DFT results

compound  space group  theory  result
ZnIn2S2Te2  P1  MACE-MPA-0 (machine-learned potential)  shear modulus (Hill average) 16.01 GPa; Young's modulus (Hill average) 40.88 GPa; highest zone-centre vibration of the computed cell 285.5 cm⁻¹; Poisson's ratio (Hill average) 0.276; longitudinal speed of sound in a polycrystal 3.283 km/s; transverse speed of sound in a polycrystal 1.825 km/s
CsLi$_2$ScBr$_6$  R$\bar{3}$  optB88-vdW  shear modulus (Hill average) 8.56 GPa; Young's modulus (Hill average) 22.19 GPa; elastic constant C11 36.34 GPa; elastic constant C12 12.33 GPa; elastic constant C13 9.79 GPa
LuSb2O4Cl  P4/mmm, No. 123  PET-OMat-S+D3(BJ) (machine-learned potential)  shear modulus (Hill average) 48.26 GPa; Young's modulus (Hill average) 121.5 GPa; elastic constant C11 197.9 GPa; elastic constant C12 113.0 GPa; elastic constant C13 33.91 GPa; elastic constant C33 92.03 GPa
RuAl$_7$  P2/m  MACE-MPA-0 (machine-learned potential)  shear modulus (Hill average) 39.75 GPa; Young's modulus (Hill average) 105.7 GPa; Poisson's ratio (Hill average) 0.330; longitudinal speed of sound in a polycrystal 6.332 km/s; transverse speed of sound in a polycrystal 3.188 km/s; elastic Debye temperature 427.9 K
Nb$_2$Pt$_3$  I4/mmm  PET-OMat-S (machine-learned potential)  shear modulus (Hill average) 99.58 GPa; Young's modulus (Hill average) 258.9 GPa; elastic constant C11 395.6 GPa; elastic constant C12 79.71 GPa; elastic constant C13 157.9 GPa; elastic constant C33 361.7 GPa
Zr$_2$TiSi$_6$  C222  PET-OMat-S (machine-learned potential)  shear modulus (Hill average) 78.25 GPa; Young's modulus (Hill average) 193.8 GPa; Poisson's ratio (Hill average) 0.238; longitudinal speed of sound in a polycrystal 7.030 km/s; transverse speed of sound in a polycrystal 4.120 km/s; elastic Debye temperature 540.1 K
RbKAuAs  P2$_1$/m  MACE-MPA-0 (machine-learned potential)  shear modulus (Hill average) 7.08 GPa; Young's modulus (Hill average) 18.86 GPa; Poisson's ratio (Hill average) 0.331; longitudinal speed of sound in a polycrystal 2.349 km/s; transverse speed of sound in a polycrystal 1.180 km/s; elastic Debye temperature 123.7 K
AlInV$_2$O$_8$  C2/m  PET-OMAD-S (machine-learned potential)  shear modulus (Hill average) 51.64 GPa; Young's modulus (Hill average) 130.9 GPa; highest zone-centre vibration of the computed cell 948.1 cm⁻¹; energy of mixing from InVO4 and AlVO4 in the Cmcm structure -0.935 meV/atom; Poisson's ratio (Hill average) 0.268; longitudinal speed of sound in a polycrystal 6.200 km/s